According to HSE06, cubic Ga1 Sb1 [#205] (at 2 GPa) has a theoretical band gap of 0.0 eV. As measured, Ga1 Sb1 (phase not stated) at ambient pressure has a band gap of 0.68 eV (300 K, thermal band gap). According to PBE, trigonal Ge1 S6 Sr1 Te1 [#149] (remark: doubtful: the gap is so narrow that the bands may be crossed or inverted) has a theoretical band gap of 0.1 eV. According to mBJ, monoclinic Li2 O3 Te1 [#9] (-0.5% biaxial strain in the (100) plane) has a CBM effective mass of 1.60 m0. At the PBE level, tetragonal Cu1 Gd1 Sb2 [#129] (-1.5% biaxial strain in the (100) plane, other dimensions held) shows an electronic density of states near the Fermi level (within about 0.2 eV) of 0.358 states/eV per atom, a spin polarization near the Fermi level of -14.17 %, a maximum spin magnetic moment on a single atom of 6.744 μ_B, an energy relative to the unstrained structure of 5.397 meV atom⁻¹ and an average in-plane normal stress (+ tensile, − compressive) of -2.402 GPa. According to PBE+D3(BJ), orthorhombic Nb1 S8 V1 W2 [#25] (+1.5% biaxial strain in the (010) plane) has a volume per atom of 18 Å³/atom. At the RPBE level, trigonal S1 Se1 Te1 Zn3 [#156] shows a hole effective mass (harmonic mean over directions) of 0.232 m0. At the PBE+D3(BJ) level, monoclinic ordered SnS0.5Se1.5 [#10] (+2.4% biaxial strain in the (001) plane) shows a hole effective mass (harmonic mean over directions) of 0.493 m0, an energy relative to the unstrained structure of 9.786 meV atom⁻¹ and an average in-plane normal stress (+ tensile, − compressive) of 2.535 GPa. According to rVV10, Sc2Ge2Te5 [P-3m1] (-1% biaxial strain in the (0001) plane) (remark: without LO-TO splitting) has a highest phonon wavenumber at q = 0 (without LO–TO splitting) of 233 1/cm. At the HSE06 level, MoSSe [P-6m2] shows a theoretical E_g (direct) of 1.249 eV. At the PBE level, trigonal N2 Si1 Zn1 [#156] (at 1.5 GPa) shows a volume strain ε_V of -0.871 %. According to PET-MAD-S 1.6 (machine-learned potential), Ba2ZrSnO6 [P4/mmm] (+3% uniaxial strain along [001]) has a volume per atom of 15 Å³/atom. At the PBEsol level, rhombohedral Bi1 Ni1 O3 [#161] shows an a-axis lattice constant of 5.425 Å, a unit cell dimension c of 13.06 Å, a ρ of 9.445 g cm⁻³, a mean distance to the closest neighbouring atom of 2.022 Å, a shortest bond length from Bi to its first coordination sphere of 2.369 Å and a distance from Bi to its farthest first-shell neighbor of 2.389 Å. At the r²SCAN level, hexagonal Co3 Cr3 Ir2 [#187] (-0.8% biaxial strain in the (0001) plane) shows an electronic density of states near the Fermi level (within about 0.2 eV) of 1.015 states/eV per atom, an energy relative to the unstrained structure of 2.976 meV atom⁻¹ and an average in-plane normal stress (+ tensile, − compressive) of -5.283 GPa. According to PBE, tetragonal O5 Sb1 Ta1 [#107] (at 2.5 GPa) has a volume strain ε_V of -2.096 %. At the HSE06+SOC level, WN [P63mc] shows a theoretical band gap of 0.0 eV. According to PBE, Cd2SSe [P-4m2] (-1% uniaxial strain along [100]) (remark: without LO-TO splitting) has a highest phonon wavenumber at q = 0 (without LO–TO splitting) of 238 1/cm.